DFT results

Within HSE06, Bi2Sb4As3Se3 [P-1, triclinic] (remark: doubtful: the cell and its end members may not have kept one structure) is found to have an energy relative to the composition-weighted average of Bi2AsSe and Sb2AsSe in their R-3m forms of 0.441 meV atom⁻¹.